DFT results

Task: estimate the HSE06 result for MgMn3Se2Te2 in P3m1 (using the MgZn3Se2Te2 cell parameters).
Answer: calculated band gap 1.60 eV